Q: What does r²SCAN give for an extra Zn atom in amorphous Ti42C17N41 (relaxed from the largest voids, mean over sites) (remark: this method missed its lab check; a learned potential made the glass; single hops understate the barrier to diffusion)?
A: The migration barrier of the lowest-energy single hop, relative to its starting site is 0.84 eV and the saddle-point energy of the lowest-barrier hop relative to bulk Zn is 1.39 eV.

Task: estimate the ωB97M(2)//PBE0-D3(BJ) result for the gas-phase reaction Sb(OiPr)3 + H2O → Sb(OH)(OiPr)2 + iPrOH (remark: not checked against measurements; the barrier from the reactants' complex may be much higher).
Answer: enthalpy of activation, ΔH‡, at T = 298 K for a single step, with separated reactants as the zero of enthalpy 36.0 kJ/mol

Task: estimate the r²SCAN+rVV10 result for the reaction SiH2(g) → SiH2* (addition to dangling bonds; one Si atom bonds to the bare site) at a bare Si atom on otherwise hydrogen-covered 4H-SiC(11-20) (a neighbouring C bears H, 1.07 nm² cell) (remark: not checked against measurements; a structure isn't fully relaxed).
Answer: reaction energy with the separated reactants as the zero of energy, to the product -2.75 eV

Q: What does harmonic transition-state theory on optB88-vdW//rev-vdW-DF2 give for CH3C(O)2CHC(CH)O(a) → CH3C(O)2CC(CH)O(a) + H(a) on the Ru(10-15) facet (remark: the same calculation in rev-vdW-DF2 missed its lab check on barriers)?
A: The log10 of the rate constant of the forward reaction in s⁻¹ at 200 °C is 8.4, the log10 of the rate constant of the forward reaction in s⁻¹ at 300 °C is 9.2, the log10 of the rate constant of the forward reaction in s⁻¹ at 400 °C is 9.9 and the log₁₀(k_−1/s⁻¹), reverse step, per site with θ = 1 for each reacting adsorbate, T = 300 °C is 5.8.

Task: estimate the r²SCAN-D4//ωB97X-D3(BJ) result for the vapor-phase elimination of atomic O from NbOF3 to give NbF3 (remark: not checked against measurements; a ground state's spin is unsure).
Answer: bond dissociation energy (BDE) at 0 K 7.92 eV

Q: What does HSE06 on r²SCAN geometries give for a Ga atom (bonded to 4 O; 3.34 Å from the defect) at an O vacancy holding two H (charge 0; as two H on metals; the missing O was bonded to 2 In and 1 Zn; nearest metals In at 2.0 Å, In at 2.4 Å, Zn at 3.2 Å, Ga at 3.3 Å and Ga at 3.6 Å) in am-InGaZnO4 (remark: such values missed their lab check; a learned potential made the glass)?
A: The C_Q(⁷¹Ga) is 24.5 MHz.

Q: What does RPBE-D3//r²SCAN+rVV10 give for NO on Si(111) terminated by one CH3 group per surface Si atom (coverage 0.87 per nm², reacted: split into N (on Si) and O (on Si), 1 N-O bond opened) (remark: not checked against measurements; other products may be lower)?
A: The E_ads for reactive adsorption from the gas phase (negative if exothermic) is -3.20 eV.

Q: What does r²SCAN give for a Si dangling bond (backed by two Si and one O) near the interface of Al2O3 on Si(001) (0.6 Å into the Si from interface 1, the upper (001) face of Si against Al2O3, total charge 0, reaction: Si-H → H in one of that atom's back bonds) (remark: one path at one site in one model; the same calculation in HSE06 missed its lab check)?
A: The ETS − EIS is 1.98 eV, the Ea,rev is 0.04 eV and the total-energy change from initial to final state is 1.94 eV.